Computed values

When rhombohedral SrHf$_{4}$Se$_{8}$ (R$\bar{3}$m) is calculated with r2SCAN+rVV10, the resistivity × MFP, worst axis is 245 ×10⁻¹⁶ Ω m². We ran r²SCAN on orthorhombic BaAu$_{2}$Al (Pnma) and found that its unscreened Drude ħω_p is 3.19 eV, its smallest eigenvalue of the unscreened plasma frequency tensor is 2.56 eV, its lowest plasmon energy is 9.95 eV, its quasi-static Q$_{LSPR}$ (−ε$_{1}$/ε$_{2}$) at 633 nm is 0.40, its solar-weighted absorptance of an optically thick sample is 40 % and its daylight transmission at 10 nm thickness is 33 %. When Sc4Rh2Ga (R-3m) is calculated with r²SCAN, the Re ε$_{r}$ at 633 nm wavelength is -0.58 and the imaginary permittivity ε″ at 633 nm is 15. When Tl2CdCoF6 (P2/m) is calculated with HSE, the theoretical min. direct gap is 3.78 eV and the theoretical energy gap including spin-orbit interaction is 3.60 eV. When trigonal BaCaPt$_{2}$Sn$_{2}$ (P$\bar{3}$m1) is calculated with r²SCAN, the plasma frequency is 4.25 eV, the rms band velocity at the Fermi level is 4.94 ×10⁵ m/s, the ρλ is 15.6 ×10⁻¹⁶ Ω m², the minimum plasma frequency is 1.65 eV, the highest plasma frequency ω$_{p}$ in any direction is 5.07 eV and the ρλ product along the best axis is 11.3 ×10⁻¹⁶ Ω m². We ran r2SCAN+rVV10 on monoclinic AuV$_{2}$Te$_{6}$ (C2/m) and found that its plasma frequency is 1.70 eV, its rms band velocity at the Fermi level is 2.75 ×10⁵ m/s, its ρλ is 50.9 ×10⁻¹⁶ Ω m², its minimum plasma frequency is 0.94 eV, its highest plasma frequency ω$_{p}$ in any direction is 2.35 eV and its ρλ product along the best axis is 27.1 ×10⁻¹⁶ Ω m². We ran HSE on triclinic BiTiNbO$_{6}$ (P1) and found that its theoretical energy gap is 3.73 eV. We ran r²SCAN on cubic Na$_{2}$LiCrH$_{6}$ (Fm$\bar{3}$m) and found that its average QTAIM atomic volume of Na is 9.0 Å³, its average QTAIM atomic volume of Li is 3.5 Å³, its average QTAIM atomic volume of Cr is 11.1 Å³ and its average QTAIM atomic volume of H is 10.8 Å³. We ran r²SCAN on trigonal Zn$_{2}$Ga$_{4}$Al$_{3}$ (P3m1) and found that its mean atoms-in-molecules (AIM) charge on Zn is -0.15 e, its mean atoms-in-molecules (AIM) charge on Ga is -0.19 e and its mean atoms-in-molecules (AIM) charge on Al is 0.35 e. We ran r²SCAN on orthorhombic Mg$_{2}$CoRuAs$_{2}$ (Ibam) and found that its plasma frequency is 2.31 eV, its rms band velocity at the Fermi level is 2.44 ×10⁵ m/s, its ρλ is 24.5 ×10⁻¹⁶ Ω m², its minimum plasma frequency is 2.06 eV, its highest plasma frequency ω$_{p}$ in any direction is 2.49 eV and its ρλ product along the best axis is 20.2 ×10⁻¹⁶ Ω m². When Sc2HfGaC (P4/mmm) is calculated with r²SCAN, the principal component of the electric field gradient at the scandium site is -11.0 ×10²¹ V/m², the asymmetry parameter η of the Sc EFG tensor is 0.14, the Sc NQCC (absolute value) is 58.7 MHz, the maximum scandium nuclear quadrupole resonance (NQR) frequency is 12.6 MHz, the principal component of the electric field gradient at the hafnium site is -69.1 ×10²¹ V/m² and the asymmetry parameter η of the Hf EFG tensor is 0.00. When rhombohedral La$_{2}$Ir$_{3}$Ga (R$\bar{3}$m) is calculated with r²SCAN, the CIELAB lightness L* is 78, the a* (CIELAB colour) is 3, the b* (CIELAB color) is 0.00 and the chroma (C*$_{ab}$) is 3. We ran r²SCAN on orthorhombic BaMgAuZn$_{2}$ (Imm2) and found that its theoretical energy gap including spin-orbit interaction is 0.00 eV. We ran r²SCAN on orthorhombic SbOF$_{3}$ (Immm) and found that its non-SOC r2SCAN band gap is 2.55 eV. We ran r²SCAN on tetragonal BaScIn$_{2}$ (P4/mmm) and found that its absorption cross section per particle volume (C$_{abs}$/V) for a small sphere immersed in water, 400 to 700 nm is 19 μm²/μm³ and its absorption cross section per particle volume (C$_{abs}$/V) for a small sphere immersed in water, 700 to 1350 nm is 5.6 μm²/μm³. When PbMo$_{6}$Se$_{8}$ Chevrel phase is calculated with r²SCAN, the plasma frequency is 1.24 eV, the rms band velocity at the Fermi level is 1.77 ×10⁵ m/s, the ρλ is 60.9 ×10⁻¹⁶ Ω m², the minimum plasma frequency is 1.14 eV, the highest plasma frequency ω$_{p}$ in any direction is 1.42 eV and the ρλ product along the best axis is 48.8 ×10⁻¹⁶ Ω m². When Mg5InSn6 (Immm) is calculated with r²SCAN, the mean atoms-in-molecules (AIM) charge on Mg is 1.47 e, the mean atoms-in-molecules (AIM) charge on In is -0.21 e and the mean atoms-in-molecules (AIM) charge on Sn is -1.19 e. When hexagonal Ti$_{3}$Mn$_{2}$Ge$_{3}$ (P6$_{3}$/mcm) is calculated with r²SCAN, the mean atoms-in-molecules (AIM) charge on Ti is 1.13 e, the mean atoms-in-molecules (AIM) charge on Mn is 0.40 e and the mean atoms-in-molecules (AIM) charge on Ge is -1.40 e. We ran r2SCAN+U on monoclinic MgCoO$_{2}$ (P2$_{1}$/m) and found that its minimum magnesium–oxygen bond distance d$_{min}$ is 2.08 Å and its minimum cobalt–oxygen bond distance d$_{min}$ is 2.12 Å. We ran r²SCAN on monoclinic K$_{3}$VO$_{2}$S$_{2}$ (P2$_{1}$/c) and found that its occupation n_3p per S atom is 5.0 and its occupied S 3p band center relative to the valence band maximum is -0.92 eV. When Li8ZrO6 (R-3) is calculated with r²SCAN, the electron DOS mass m$_{de}$ is 11 m_e, the effective DOS N$_{c}$ (T = 300 K) is 8.7e+20 cm⁻³, the energy of the next conduction band above the lowest one is 0.06 eV, the effective mass (holes) is 3.1 m_e, the hole density-of-states effective mass is 4.7 m_e and the N$_{v}$ at 300 K is 2.5e+20 cm⁻³. We ran r²SCAN on MoIrSi (Pnma) and found that its 44 component of the elastic stiffness tensor in Voigt notation is 137 GPa, its 55 component of the elastic stiffness tensor in Voigt notation is 133 GPa and its 66 component of the elastic stiffness tensor in Voigt notation is 173 GPa. We ran r²SCAN on orthorhombic Y$_{3}$Ga$_{3}$Ge$_{2}$ (Cmcm) and found that its mean ε2 over 800–2500 nm (interband only, no Drude term) is 31. We ran r²SCAN on hexagonal Y$_{3}$Mg$_{3}$RhIr$_{2}$ (P$\bar{6}$2m) (remark: metallic, and in good metals electrons carry most of the heat) and found that its bulk/shear modulus ratio is 2.48, its longitudinal acoustic velocity is 4.44 km/s, its shear sound velocity is 2.27 km/s, its Debye sound velocity v$_{D}$ is 2.55 km/s, its Debye temp. is 277 K and its minimum phonon thermal conductivity is 0.67 W m⁻¹ K⁻¹.